## RbMoF6 (space group Immm, no. 71)
r²SCAN+U results
width of the fully spin-polarized energy window below the VBM: 2.99 eV
opposite-spin conduction band edge above the CBM: 0.53 eV

## Tl3Pu2TiTe6 (space group C2/m, no. 12)
r²SCAN+rVV10 results
width of the fully spin-polarized energy window below the VBM: 0.10 eV
opposite-spin conduction band edge above the CBM: 0.78 eV

## Tl2NpF6 (space group Cmcm, no. 63)
r²SCAN+U results
width of the fully spin-polarized energy window below the VBM: 0.96 eV
opposite-spin conduction band edge above the CBM: 0.61 eV

## NiGe(BO3)2 (space group R-3)
r²SCAN+U results
width of the fully spin-polarized energy window below the VBM: 0.13 eV
opposite-spin conduction band edge above the CBM: 0.56 eV

## C12H20N14Ni (space group P-1)
r²SCAN+rVV10 results
width of the fully spin-polarized energy window below the VBM: 0.03 eV
opposite-spin conduction band edge above the CBM: 0.02 eV

## C10H9ClCuN2O5 (space group C2/m)
r²SCAN+rVV10 results
width of the fully spin-polarized energy window below the VBM: 0.82 eV
opposite-spin conduction band edge above the CBM: 0.06 eV

## Sr2CrF6 (space group P4_2/mnm, no. 136)
r²SCAN+U results
width of the fully spin-polarized energy window below the VBM: 4.97 eV
opposite-spin conduction band edge above the CBM: 0.43 eV

## GeVF5 (space group C2/c)
r²SCAN+U results
width of the fully spin-polarized energy window below the VBM: 1.14 eV
opposite-spin conduction band edge above the CBM: 1.24 eV

## RaVS3 (space group Cmc2_1, no. 36)
DFT-r2SCAN results
width of the fully spin-polarized energy window below the VBM: 0.66 eV
opposite-spin conduction band edge above the CBM: 0.13 eV

## C12H24Ca2CoN6O24 (space group P-1, no. 2)
r²SCAN+U+rVV10 results
width of the fully spin-polarized energy window below the VBM: 0.35 eV
opposite-spin conduction band edge above the CBM: 0.02 eV

## CsK2TiF6 (space group P2_1/c, no. 14)
r²SCAN+U results
width of the fully spin-polarized energy window below the VBM: 4.52 eV
opposite-spin conduction band edge above the CBM: 0.47 eV

## KVSe2 (space group R-3m, no. 166)
DFT-r2SCAN results
width of the fully spin-polarized energy window below the VBM: 0.31 eV
opposite-spin conduction band edge above the CBM: 1.00 eV

## Li8Mn2Pd2O11 (space group P1, no. 1)
r²SCAN+U results
width of the fully spin-polarized energy window below the VBM: 0.15 eV
opposite-spin conduction band edge above the CBM: 0.69 eV

## C10H18Cl4CuN4 (space group P-1, no. 2)
r²SCAN+rVV10 results
width of the fully spin-polarized energy window below the VBM: 0.04 eV
opposite-spin conduction band edge above the CBM: 3.38 eV

## KScNpCl6 (space group C2/c, no. 15)
r²SCAN+U results
width of the fully spin-polarized energy window below the VBM: 4.51 eV
opposite-spin conduction band edge above the CBM: 0.48 eV

## Am6WO12 (space group R-3, no. 148)
DFT-r2SCAN results
width of the fully spin-polarized energy window below the VBM: 3.01 eV
opposite-spin conduction band edge above the CBM: 1.00 eV

## Ag2CuF4 (space group Cmmm, no. 65)
r²SCAN+U results
width of the fully spin-polarized energy window below the VBM: 0.02 eV
opposite-spin conduction band edge above the CBM: 0.41 eV

## EuAg2Te2 (space group P-3m1, no. 164)
r²SCAN+rVV10 results
width of the fully spin-polarized energy window below the VBM: 1.13 eV
opposite-spin conduction band edge above the CBM: 0.17 eV

## CsCeF4 (space group Pnma, no. 62)
r²SCAN+U results
width of the fully spin-polarized energy window below the VBM: 3.94 eV
opposite-spin conduction band edge above the CBM: 0.88 eV

## PuSnCl5 (space group P2_1/m, no. 11)
r²SCAN+rVV10 results
width of the fully spin-polarized energy window below the VBM: 1.06 eV
opposite-spin conduction band edge above the CBM: 1.24 eV

## AgMnP2O7 (space group P21/c)
r²SCAN+U results
width of the fully spin-polarized energy window below the VBM: 0.32 eV
opposite-spin conduction band edge above the CBM: 2.24 eV

## BaSrLaWO6 (space group P-1)
r²SCAN+U results
width of the fully spin-polarized energy window below the VBM: 2.39 eV
opposite-spin conduction band edge above the CBM: 0.29 eV

## KNpPuBr6 (space group P-31c, no. 163)
r²SCAN+U results
width of the fully spin-polarized energy window below the VBM: 3.96 eV
opposite-spin conduction band edge above the CBM: 0.88 eV

## Cs3WCl8 (space group Cmc21)
r²SCAN+U+rVV10 results
width of the fully spin-polarized energy window below the VBM: 0.07 eV
opposite-spin conduction band edge above the CBM: 0.71 eV

## Ag2TcF6 (space group P4_2/mnm, no. 136)
DFT-r2SCAN results
width of the fully spin-polarized energy window below the VBM: 0.32 eV
opposite-spin conduction band edge above the CBM: 0.29 eV

## Bi13O20 (space group I23, no. 197)
DFT-r2SCAN results
width of the fully spin-polarized energy window below the VBM: 0.68 eV
opposite-spin conduction band edge above the CBM: 1.33 eV

## Li2EuSiO4 (space group I-42m)
DFT-r2SCAN results
width of the fully spin-polarized energy window below the VBM: 4.73 eV
opposite-spin conduction band edge above the CBM: 0.19 eV

## K2MnNb6Cl18 (space group R-3, no. 148)
r²SCAN+U results
width of the fully spin-polarized energy window below the VBM: 0.00 eV
opposite-spin conduction band edge above the CBM: 0.00 eV

## BiNi2FeO6 (space group R3, no. 146)
r²SCAN+U results
width of the fully spin-polarized energy window below the VBM: 0.09 eV
opposite-spin conduction band edge above the CBM: 0.19 eV

## NaLiPuCl5 (space group C2/c, no. 15)
r²SCAN+U results
width of the fully spin-polarized energy window below the VBM: 1.85 eV
opposite-spin conduction band edge above the CBM: 1.64 eV

## Ba2Cu2NiF12 (space group P-1, no. 2)
r²SCAN+U results
width of the fully spin-polarized energy window below the VBM: 0.28 eV
opposite-spin conduction band edge above the CBM: 4.33 eV

## pyroxene NaMnGe2O6
r²SCAN+U results
width of the fully spin-polarized energy window below the VBM: 1.27 eV
opposite-spin conduction band edge above the CBM: 1.87 eV